Computed values

formula; system; functional; remark; Eth (thermochemical, 0 K) [eV]
gas-phase dissociative electron attachment e⁻ + MoCl2(NCMe) → MoCl(NCMe)⁻ (rearranged) + Cl; NCMe: acetonitrile; PBE0-D3(BJ)//ωB97X-D3(BJ); not checked against measurements; 2.69
gas-phase dissociative ionization e⁻ + SbCl3(NMe3) → SbCl2(NMe3)⁺ + Cl + 2 e⁻; -; ωB97M-V//ωB97X-D3(BJ); not checked against measurements; 9.49